With r2SCAN+U, we obtain for LiVO₂ in C2/m (remark: the magnetic order is undecided) a magnetic moment per atom of 0.0 μB per atom. With r2SCAN+U, we obtain for cesium metatitanate in Cmce a magnetic moment per atom of 0.0 μB per atom. Calculations on PbSe in Cmcm with rev-vdW-DF2 yield a magnetic moment per atom of 0.0 μB per atom. Calculations on K₃SrScTi₃O₁₀ in Pm with DFT-r2SCAN yield a magnetic moment per atom of 0.0 μB per atom. With DFT-r2SCAN, we obtain for Ta₄TcC₄ in I4/m a magnetic moment per atom of 0.0 μB per atom. With DFT-r2SCAN, we obtain for CaFeC in P4₂/nnm a magnetic moment per atom of 0.0 μB per atom. With DFT-PBEsol, we obtain for Pb₂InPaS₆ in P2₁/c a magnetic moment per atom of 0.0 μB per atom. With r2SCAN+rVV10, we obtain for Er₄HfAs₂Se₂S in Immm (remark: 4f moments left out) a magnetic moment per atom of 0.0 μB per atom. Calculations on Li₅RhIr₄ in P6̄m2 with r2SCAN+rVV10 (remark: the magnetic order is undecided) yield a magnetic moment per atom of 0.0 μB per atom. Calculations on Hf₂ZrN₂ in R3m with DFT-r2SCAN yield a magnetic moment per atom of 0.0 μB per atom. With DFT-r2SCAN, we obtain for Ti₆Ru₃Os₃AsP₅ in P31m a magnetic moment per atom of 0.0 μB per atom. Calculations on CuMg₂Se₆ in P2₁/c with r2SCAN+rVV10 yield a magnetic moment per atom of 0.0 μB per atom.